Calculated properties

crystal; space group; system; functional; remark; result
reaction AlH(CH3)2* → AlH(CH3)* + CH3* on Al/Ni-terminated NiAl(110) precovered with 3.0 (EtCp) per nm²; -; 1.64 nm² cell; harmonic transition-state theory on RPBE//rev-vdW-DF2; "the saddle has no imaginary mode on a rigid slab; any barrier to entering the layer is left out"; log10 of the reaction probability per collision from the gas (300 °C, if the layer doesn't block it) -8.6
hydroxylated (0001) surface of hexagonal La2O3 with 10.0 OH groups per nm²; -; "C atom (in C12H29N3Ta; bonded to 2 H, N and C; 2.4 Å above the adsorbate-free surface's top heavy atom; one of 3 alike) of the adsorbed product of the step O-H* + Ta(NtBu)(NEt2)3 → O-Ta(NtBu)(NEt2)2* + HNEt2, coverage 0.83 per nm²"; r2SCAN ΔSCF on r2SCAN+rVV10 geometries; "its lab check passed, but had no case like this; one of several forms of this termination; the surface is metastable, as it has a lower form; the product may have lower forms; a little less sure, as it converged slowly"; core-level C 1s binding energy (from the vacuum level of the adsorbate-free surface, calibrated to one measured line) 289.43 eV
amorphous phase of La2Si2O7; -; reaction Si-O + HF → Si-F + H-O of one molecule with one Si-O bond, at one 1.66 Å bond picked as typical, with the attacked Si bonded to 4 O, and the leaving O to 2 Si at an angle of 118° to the bond; r2SCAN+rVV10; "this method missed its lab check on reaction energies; a learned potential made the glass; other bonds change too; the search is unsure in glasses with a metal; the attacked bond doesn't fully break"; reaction energy (from the free gas and the empty glass, negative if favourable) 0.48 eV
WSi2; No. 139; isolated 1.14 nm thick (110) slab, 5 atomic layers, with 5.6 F atoms/nm² adsorbed in an ordered layer on the top face, 300 K, current along [1-10]; r²SCAN; "not checked against measurements; magnetic here, unlike the bulk, perhaps spuriously; functionals differ widely on its moments"; "ballistic conductance per width 5.46 G₀/nm; ballistic conductance per cross-sectional area 0.372 ×10¹⁵ S/m²; ratio to the bulk's ballistic conductance per area 2.84; ratio to the bulk's conductivity (at the same constant relaxation time) 1.59; share of the ballistic conductance in the majority spin channel 53 %; ratio to the clean film's ballistic conductance (along the same crystal direction) 0.888"